Task: estimate the r²SCAN result for Sr2ScO3H [I4mm].
Answer: volume 15.0 Å³ per atom

Q: What does GGA-PBEsol give for MgCd2WN4 [I-42m]?
A: The volume is 14.3 Å³ per atom.

Task: estimate the PET-OMat-S+D3(BJ) (machine-learned potential) result for monoclinic InAl₃Ga₃P₄Sb₃ [Cm].
Answer: longitudinal speed of sound in a polycrystal 4.971 km/s, transverse speed of sound in a polycrystal 2.778 km/s and elastic Debye temperature 318.2 K

Q: What does rVV10 give for monoclinic HfTiSe₂Te₂ [Pm] (+0.5% biaxial strain in the (100) plane)?
A: The volume is 27.2 Å³ per atom.

Q: What does AM05 give for ScNbV2P2 [I4mm]?
A: The computed band gap is 0.00 eV.

Q: What does r²SCAN give for ScAlO3 [R-3]?
A: The energy of formation is -3.52 eV per atom.

Task: estimate the GGA-PBEsol result for Zn3V2O8 [P-1] (at 15 GPa).
Answer: volume 10.0 Å³ per atom

Q: What does LDA (VWN) give for D019 Mn₃Ge?
A: The density of states within about 0.2 eV of the Fermi level is 1.633 states/eV per atom, the spin polarisation near the Fermi level is -19.23 % and the largest spin moment on one atom is 2.257 μB.
Experimentally, it has an ordered moment of 2 μB (hexagonal, for Mn, neutron diffraction).